Computed values

monoclinic C5H4Br2OS2 [C2/c, monoclinic] by HSE06+D3(BJ) => electron effective mass 2.95 m_e
tetragonal Fe2 Ga2 Ir2 Ti1 Zr1 [P-4m2, tetragonal] by DFT-PBEsol => volume 13.8 Å³/atom
trigonal S3 Se1 Sn3 Te2 [P3m1, trigonal] by DFT (LDA) (remark: doubtful: it includes the strain energy of another functional's geometry) => formation energy -0.28 eV/atom
monoclinic Pb5 S2 Se4 Sn1 [C2/m, monoclinic] by DFT-HSE06 => calculated smallest direct gap 0.518 eV